First-principles data

* TiNiRh2 (P63/mmc), neutral Ti vacancy, Ti-rich: r2SCAN ΔE$_f$ 4.7 eV
* monoclinic IrO$_4$Y (P2$_1$/c, #14), $\mathrm{V_{O}}^{×}$, O-rich: r2SCAN ΔE$_f$ 2.8 eV
* orthorhombic LaN$_4$Zr$_2$ (Pnma, #62), $\mathrm{V_{N}}^{×}$, N-rich: r2SCAN ΔE$_f$ -3.7 eV
* La5Ir2O12 (C2/m), neutral O vacancy, O-rich: r2SCAN ΔE$_f$ 3.1 eV
* trigonal Ca$_7$Mg$_2$Sb$_2$Te$_6$ (P-3m1, #164), $\mathrm{V_{Te}}^{×}$, Te-rich: r2SCAN+rVV10 ΔE$_f$ 4.6 eV
* tetragonal Li$_2$MgO$_4$Zr (I-4m2, #119), $\mathrm{V_{O}}^{×}$, O-rich: r2SCAN ΔE$_f$ 7.2 eV
* orthorhombic Al$_4$N$_3$Zr$_6$ (Cmcm, #63), $\mathrm{V_{Al}}^{×}$, Al-rich: LDA ΔE$_f$ 0.0 eV
* rhombohedral N$_2$SrZr (R-3m, #166), $\mathrm{V_{Sr}}^{×}$, Sr-rich: r2SCAN ΔE$_f$ 3.8 eV